Simulation summary

Q: What does r2SCAN give for the (210) face of Ta4C3N (#221) (terminated by TaC (out of Ta2CN), with Ta2C2 beneath and, on the other side, terminated by TaN (out of Ta2CN), with Ta2C2 beneath)?
A: The average surface energy is 2.47 J/m^2 and the mean tensile surface stress τ (in-plane average) is 2.6 N/m.

Task: estimate the r2SCAN result for the (0001) face of Nb7S8 (#156) (S-terminated, with 3 Nb beneath and, on the other side, terminated by 3 S, with 4 Nb beneath).
Answer: average surface energy 1.21 J/m^2 and mean tensile surface stress τ (in-plane average) 0.3 N/m